DFT results

Within LAK on r2SCAN geometries, an O atom (bonded to 3 In and 1 Zn; 3.79 Å from the defect) at interstitial H (charge -1; as H on metal; nearest metals In at 1.8 Å, In at 1.9 Å, In at 3.0 Å, In at 3.4 Å and Zn at 3.7 Å) in amorphous oxide of In and Zn in the atomic ratio 2:1 (remark: such values missed their lab check; a learned potential made the glass; usually not the lowest form at this charge; includes a lasting rearrangement of the glass) is found to have a quadrupole coupling C_Q of ¹⁷O of 1.93 MHz.
Within RPBE//r2SCAN+rVV10, the reaction SiH3(NiPr2) → SiH3* + NiPr2* (dissociative adsorption) on bare Al(111) surface (1.10 nm² slab cell) (remark: r2SCAN+rVV10 missed its lab check on barriers; a higher saddle may lie on the way; a lower path may exist) is found to have an activation barrier (from the adsorbed state) of 1.31 eV, a transition-state energy (relative to the separated reactants) of 1.49 eV, a reverse barrier of 0.21 eV and an overall barrier (largest rise from any state to a later one) of 1.49 eV.
Within r²SCAN, an O atom (bonded to 3 Ga; 3.26 Å from the defect) at an O vacancy (charge +2; the missing O was bonded to 2 Ga and 1 Zn; nearest metals Ga at 1.9 Å, Ga at 2.1 Å, Zn at 2.5 Å, Ga at 3.4 Å and Ga at 3.5 Å) in amorphous Ga-Zn oxide (Ga:Zn = 2:1) (remark: not checked against measurements; a learned potential made the glass; without the cell's charged background, about 0.2 eV higher per unit of positive charge; with the core hole its sign may differ) is found to have an initial-state O 1s binding-energy shift (relative to its element's mean in the defect-free film) of 0.71 eV and an initial-state O 1s binding-energy shift (relative to the same atom without the defect) of -0.03 eV.
Within r2SCAN ΔSCF on HSE06 geometries, an O atom (bonded to 1 O at 1.45 Å and 2 Hf at 2.05 to 2.23 Å; bonded to the added O; 0.9 Å into the amorphous HfO2 from the interface) at interstitial O (charge 0; 1.0 Å into the amorphous HfO2 from the interface) in a stack of bilayer of a-HfO2 on top of a-In3GaZn2O8 (remark: atoms' shifts narrowly missed their lab check; one small model of the interface) is found to have a core-level O 1s binding-energy shift (relative to the mean line inside the amorphous HfO2 without the defect) of 1.89 eV.
Within r2SCAN on HSE06 geometries, vanadium substituting for Ga in monoclinic Ga2O3 (charge 0, spin 1, on the Ga site with 6 O at a mean 2.00 Å, about Cs symmetry, nucleus: O with 2 Ga at 1.84 Å and 1 V at 1.95 Å, 1.95 Å from the atom with the most spin) is found to have a quadrupole coupling eQVzz/h of ¹⁷O of 4.67 MHz and a net spin on the atom (in its Voronoi cell) of 0.005 electrons.
Ir substituting for Ga in Al3GaP4 in P-43m (chemically ordered alloy) was studied in DD-RSH-CAM, where its highest stable charge equals 2 e and its lowest stable charge equals -1 e.
Within HSE06 on r2SCAN+rVV10 geometries, a vertical heterostructure of one SnSe2 monolayer on one polar α-In2Se3-type Al2Se3 monolayer (1×1 on 1×1 unit cells, mismatch taken up by the polar layer, its dipole directed away from SnSe2, which is on the side with sixfold coordination) (remark: not checked against measurements) is found to have a valence band maximum relative to the vacuum above (at 0.25 of the way from Γ to M) of -6.546 eV, a share of the valence band maximum on layer 1 from the bottom of 0.00 %, a share of the valence band maximum on layer 2 from the bottom of 100 %, a conduction band minimum relative to the vacuum above (at M) of -5.062 eV, a share of the conduction band minimum on layer 1 from the bottom of 6 % and a share of the conduction band minimum on layer 2 from the bottom of 94 %.
Within harmonic transition-state theory on optB88-vdW//rev-vdW-DF2, the step from cyclo[CCH(O)CH2CH2CCHCH2CH2]* and O* (initial state) to cyclo[CCCH2CH2CCH(O)CH2CH2]* and OH* (final state) on the Ir(100) facet (remark: the same calculation in rev-vdW-DF2 missed its lab check on barriers) is found to have a log10 of the forward rate constant in s⁻¹ (200 °C, per site at unit coverages) of 1.2, a log10 of the forward rate constant in s⁻¹ (300 °C, per site at unit coverages) of 3.2, a log10 of the forward rate constant in s⁻¹ (400 °C, per site at unit coverages) of 4.6 and a log10 of the backward rate constant in s⁻¹ (300 °C, per site at unit coverages) of -0.6.